- silver nitrate phase II, n-type conduction: r²SCAN + SOC Seebeck coefficient at room temperature and a carrier concentration of 1e+18 cm⁻³ -539 μV/K, Seebeck coefficient at room temperature and a carrier concentration of 1e+19 cm⁻³ -343 μV/K, Seebeck coefficient at room temperature and a carrier concentration of 1e+20 cm⁻³ -162 μV/K, Seebeck coefficient at room temperature and a carrier concentration of 1e+21 cm⁻³ -57 μV/K
- silver vanadium phosphorus oxide (space group #12), free holes: r²SCAN + SOC (remark: The holes are so heavy that they may hop rather than move in bands, which the calculation assumes) Seebeck coefficient at room temperature and a carrier concentration of 1e+18 cm⁻³ 713 μV/K, Seebeck coefficient at room temperature and a carrier concentration of 1e+19 cm⁻³ 515 μV/K, Seebeck coefficient at room temperature and a carrier concentration of 1e+20 cm⁻³ 320 μV/K, Seebeck coefficient at room temperature and a carrier concentration of 1e+21 cm⁻³ 142 μV/K
- KCuS (space group #62), free holes: r²SCAN + SOC Seebeck coefficient at room temperature and a carrier concentration of 1e+18 cm⁻³ 697 μV/K, Seebeck coefficient at room temperature and a carrier concentration of 1e+19 cm⁻³ 499 μV/K, Seebeck coefficient at room temperature and a carrier concentration of 1e+20 cm⁻³ 299 μV/K, Seebeck coefficient at room temperature and a carrier concentration of 1e+21 cm⁻³ 89 μV/K
- strontium pyrovanadate (space group #12), n-type conduction: r²SCAN + SOC Seebeck coefficient at room temperature and a carrier concentration of 1e+18 cm⁻³ -741 μV/K, Seebeck coefficient at room temperature and a carrier concentration of 1e+19 cm⁻³ -542 μV/K, Seebeck coefficient at room temperature and a carrier concentration of 1e+20 cm⁻³ -346 μV/K, Seebeck coefficient at room temperature and a carrier concentration of 1e+21 cm⁻³ -164 μV/K
- GeAsS (space group #52), n-type conduction: r²SCAN + SOC Seebeck coefficient at room temperature and a carrier concentration of 1e+18 cm⁻³ -537 μV/K, Seebeck coefficient at room temperature and a carrier concentration of 1e+19 cm⁻³ -342 μV/K, Seebeck coefficient at room temperature and a carrier concentration of 1e+20 cm⁻³ -170 μV/K, Seebeck coefficient at room temperature and a carrier concentration of 1e+21 cm⁻³ -60 μV/K
- Bi2Sn4Se7 (space group #12), free holes: r²SCAN + SOC (remark: The undoped crystal's own electrons and holes change the coefficient by 10 μV/K or more up to 10²⁰ per cm³ at 300 K, up to 10²⁰ at 600 K and up to 10²¹ at 900 K, and the second set's often at heavier doping and lower temperature too. Those values, of which some even have their sign reversed, hang on the overlap, and on giving electrons and holes the same relaxation time. r2SCAN can close a real gap. HSE06 gives these bands no gap) Seebeck coefficient at room temperature and a carrier concentration of 1e+18 cm⁻³ -54 μV/K, Seebeck coefficient at room temperature and a carrier concentration of 1e+19 cm⁻³ -44 μV/K, Seebeck coefficient at room temperature and a carrier concentration of 1e+20 cm⁻³ 53 μV/K, Seebeck coefficient at room temperature and a carrier concentration of 1e+21 cm⁻³ 18 μV/K
- Ca4GeS5 (space group #79), free holes: r²SCAN + SOC Seebeck coefficient at room temperature and a carrier concentration of 1e+18 cm⁻³ 638 μV/K, Seebeck coefficient at room temperature and a carrier concentration of 1e+19 cm⁻³ 440 μV/K, Seebeck coefficient at room temperature and a carrier concentration of 1e+20 cm⁻³ 243 μV/K, Seebeck coefficient at room temperature and a carrier concentration of 1e+21 cm⁻³ 52 μV/K
- Li5NbO5 (space group #12), n-type conduction: r²SCAN + SOC Seebeck coefficient at room temperature and a carrier concentration of 1e+18 cm⁻³ -622 μV/K, Seebeck coefficient at room temperature and a carrier concentration of 1e+19 cm⁻³ -425 μV/K, Seebeck coefficient at room temperature and a carrier concentration of 1e+20 cm⁻³ -241 μV/K, Seebeck coefficient at room temperature and a carrier concentration of 1e+21 cm⁻³ -96 μV/K